DFT results

1. OH-terminated α-cristobalite SiO<sub>2</sub>(101) bearing 4.9 single Si–OH groups per square nanometer, O atom (in C3H9O4Si; bonded to O and C) of the adsorbed product of the step O-SiHMe(OEt)* + O3 → O-SiH(OEt)(OOOMe)* (earlier: SiHMe(OEt)2 binds at O-H and loses OEt as EtOH), coverage 0.61 per nm²: r2SCAN ΔSCF on r2SCAN+rVV10 geometries (remark: not checked against measurements; the product may have lower forms; less sure, as electrons probably drifted into a level that the hole pulls down) O 1s binding energy shift relative to O bonded to O in gas-phase O<sub>3</sub> -2.11 eV, final-state relaxation contribution to the O 1s chemical shift referenced to O bonded to O in the free O<sub>3</sub> molecule -1.36 eV
2. corundum (Al<sub>2</sub>O<sub>3</sub>), Au<sub>Al</sub>, charge -1, spin 1/2, about C1 symmetry, nucleus: Au with 6 O at 2.05 to 2.42 Å, part of the defect and with the most spin: HSE06 hybrid DFT (remark: transition-metal guests' couplings missed their lab check; the orbital term is left out, and may be large) isotropic hyperfine parameter a for ¹⁹⁷Au -158 MHz, gold-197 anisotropic hf parameter b (A∥ = a + 2b) -26.8 MHz
3. elementary step H<sub>2</sub>O* → OH* + H* on the Ru(10-15) surface precovered by 2.4 Me-amd nm⁻², 1.69 nm² cell, Me-amd: N,N'-dimethylacetamidinate: rev-vdW-DF2 O–H distance in the transition state, breaking bond 1.44 Å, ν‡ (magnitude of the imaginary frequency, fixed slab) 1146 cm⁻¹, total net Bader charge of the adsorbed species in the TS geometry -0.40 e, zero-point energy correction to the forward activation energy -0.20 eV
4. reaction Ir(MeCp)(cod)* → Ir(MeCp)* + cod* on Ir(111) precovered with 7.4 O per nm², 1.61 nm² cell, cod: 1,5-cyclooctadiene: harmonic transition-state theory on r2SCAN+rVV10//rev-vdW-DF2 (remark: the same calculation in rev-vdW-DF2 missed its lab check on clean surfaces' barriers; includes a transfer of charge that depends on the cell, and is probably overstated; DFT didn't follow the whole path; may be too fast, as any rise to the separated fragments isn't counted) log₁₀ of the forward rate constant k<sub>f</sub> (s⁻¹) at 200 °C -5.8, log₁₀ of the forward rate constant k<sub>f</sub> (s⁻¹) at 300 °C -2.4, log₁₀ of the forward rate constant k<sub>f</sub> (s⁻¹) at 400 °C 0.1